DFT (PBEsol) run on triclinic Be₂SnPbPAs₃ (P1) finished: ΔE_f = -0.08 eV per atom
DFT (PBEsol) run on orthorhombic SrLaVO₄ (Cmmm) finished: atomic volume = 13.1 Å³ per atom
rVV10 run on monoclinic C₃H₃BrN₂O₃ (P2₁/m), (100) biaxial strain, ε = +1% finished: atomic volume = 11.8 Å³ per atom
RPA@PBEsol run on orthorhombic VAl₂Fe (Cccm) (remark: doubtful: it includes the strain energy of another functional's geometry) finished: ΔE_f = -0.11 eV per atom
hybrid DFT (HSE06) run on Nb3Co4Ge2Si2 (Immm) finished: mean density of states in a window of roughly ±0.4 eV centred on E_F = 0.340 states/eV per atom
BEEF-vdW run on monoclinic ZnV₂Se₄ (C2/m), (001) biaxial strain, ε = +1% finished: mean density of states in a window of roughly ±0.2 eV centred on E_F = 0.503 states/eV per atom
PET-OMAD-S (machine-learned potential) run on W2AlInO8 (Cm) finished: atomic volume = 10.9 Å³ per atom
DFT (PBEsol) run on tetragonal MnPd₂Pt₉ (P4/mmm) (remark: without LO-TO splitting) finished: highest-frequency Γ mode without LO–TO splitting = 218 cm-1